| formula | space group | system | theory | atomic volume [Å^3/atom] |
|---|---|---|---|---|
| Zr₃CN | No. 161 | -1% biaxial strain in the (10-10) plane | DFT-PBE | 14.8 |
| TiMoCoAl5 | P4/mmm | - | SevenNet-l3i5 (machine-learned potential) | 14.8 |